Calculated properties

DD-r2SCAN run on wurtzite GaN (P63mc), vacancy of Ga, net spin 2 μB at charge -1 and 1 μB at charge -2 (remark: from an extrapolated curve; such barriers missed their lab check, and real ones can be far lower) finished: E_b,n (classical, CC diagram, q = -1 before capture) = 0.35 eV, classical hole capture barrier at charge -2 from the configuration coordinate diagram = 1.37 eV
DD-r2SCAN run on baddeleyite-type HfO₂, Mo interstitial (Moᵢ), net spin 1 μB at charge -1 and 0 μB at charge -2 (remark: the carrier changes its orbital on the way; such barriers missed their lab check, and real ones can be far lower) finished: E_b,n (classical, CC diagram, q = -1 before capture) = 0.03 eV, Marcus-theory energy barrier to electron capture, initial charge -1 = 0.02 eV
DD-r2SCAN run on monoclinic O₂Zr (P2₁/c, monoclinic), missing Zr atom (V_Zr), net spin 0 μB at charge 0 and 1 μB at charge -1 (remark: a lower electronic state was found; one vibration describes it poorly; from an extrapolated curve; such barriers missed their lab check, and real ones can be far lower) finished: E_b,n (classical, CC diagram, q = 0 before capture) = 0.03 eV, Marcus-theory energy barrier to electron capture, initial charge 0 = 0.01 eV
DD-r2SCAN run on InGaZnO₄ (indium gallium zinc oxide) (P2/m, monoclinic), Hf-vacancy pair (Hf_In–V_O), with its cations ordered, on the In site with 6 O neighbours at a mean 2.19 Å and the O site with 1 Ga + 3 In neighbours at a mean 2.15 Å, net spin 0 μB at charge +3 and 1 μB at charge +2 (remark: one charge is never the lowest (negative U); the pair isn't bound at some charges; from an extrapolated curve; such barriers missed their lab check, and real ones can be far lower) finished: E_b,n (classical, CC diagram, q = +3 before capture) = 0.01 eV, Marcus-theory energy barrier to electron capture, initial charge +3 = 0.02 eV, ΔE_b for h⁺ capture (Marcus), initial charge state +2 = 1.18 eV
r2SCAN meta-GGA run on diamond cubic Si, Al-Au pair (Al_Si–Au_Si), net spin 1 μB at charge -1 and 0 μB at charge -2 (remark: one charge would lose its carrier to a band; such barriers missed their lab check, and real ones can be far lower) finished: E_b,n (classical, CC diagram, q = -1 before capture) = 0.05 eV, Marcus-theory energy barrier to electron capture, initial charge -1 = 0.05 eV, ΔE_b for h⁺ capture (Marcus), initial charge state -2 = 1.36 eV
HSE06 hybrid DFT run on α-Al₂O₃ (R-3c, rhombohedral), Br at the O position (Br_O), net spin 0 μB at charge +1 and 1 μB at charge 0 (remark: one charge is never the lowest (negative U); one vibration describes it poorly; from an extrapolated curve; such barriers missed their lab check, and real ones can be far lower) finished: E_b,n (classical, CC diagram, q = +1 before capture) = 0.82 eV, Marcus-theory energy barrier to electron capture, initial charge +1 = 0.65 eV, ΔE_b for h⁺ capture (Marcus), initial charge state 0 = 2.39 eV
r2SCAN meta-GGA run on beta-Ga₂O₃, Ag at the Ga position (Ag_Ga), on the Ga site with 6 O neighbours at a mean 2.00 Å, net spin 1 μB at charge +1 and 2 μB at charge 0 (remark: the host also self-traps holes; such barriers missed their lab check, and real ones can be far lower) finished: classical hole capture barrier at charge 0 from the configuration coordinate diagram = 0.02 eV, ΔE_b for h⁺ capture (Marcus), initial charge state 0 = 0.03 eV
HISS run on c-In₂O₃, vacancy-H pair (V_O–Hᵢ), net spin 0 μB at charge +3 and 1 μB at charge +2 (remark: one charge is never the lowest (negative U); the pair isn't bound at some charges; from an extrapolated curve; such barriers missed their lab check, and real ones can be far lower) finished: E_b,n (classical, CC diagram, q = +3 before capture) = 0.00 eV, Marcus-theory energy barrier to electron capture, initial charge +3 = 0.00 eV